Simulation summary

TPSS predicts that a nanosheet of ZrHfSeS3 (remark: doubtful: it includes the strain energy of another functional's geometry) has an E_mix (reference: HfZrSe4 and HfZrS4 sheets of the same type) of 1.824 meV atom⁻¹.